Formula	System	Functional	Change in volume [%]
kesterite-type Cu2S4SnZn	at 8 gigapascals	HSE06 hybrid DFT	-8.608